compound & symmetry & case & measured & functional & remark & result \\
\hline
CaZn$_2$N$_2$ & P-3m1 & (0001) facet & - & r²SCAN & on (0001), with the saddle 0.16 eV below the gas & r2SCAN NH$_3$(g) dissociative chemisorption barrier 0.00 eV \\
NaZr$_3$N$_4$ & R-3m & - & - & r²SCAN & - & formation energy -1.67 eV/atom \\
CeGe7O16 & P1 & (201) surface & - & r²SCAN & perhaps lowered by a distortion & surface energy 0.91 J/m^2 \\
Sr$_2$Ca$_3$As$_3$ & P6$_3$/mcm & (11-21) facet & - & r2SCAN+rVV10 & - & surface energy 0.76 J/m^2 \\
CuW2O6 & R32 & interstitial He & - & r²SCAN & - & E$_b$ of one added He atom -0.41 eV; relaxation volume of one He interstitial 3.1 Å3; M$_{tot}$(host cell + one He atom) − M$_{tot}$(host cell) 0.00 μB \\
TaTe$_4$ (tantalum tetratelluride) & P4/mcc & - & - & r2SCAN+rVV10 & - & theoretical density 7.80 g/cc; signed distance to the hull of all other phases (positive above) 17 meV/atom; atomization energy per atom 3.95 eV/atom; DOS at the Fermi level 0.28 per eV per atom \\
SiC (silicon carbide) & Pnnm & - & SiC (phase not stated): bulk modulus 221 GPa & r²SCAN & - & bulk modulus K 222 GPa \\
SeO$_2$ (selenium dioxide) & P2$_1$2$_1$2$_1$ & - & - & r2SCAN+D4 & - & bulk modulus K 21 GPa \\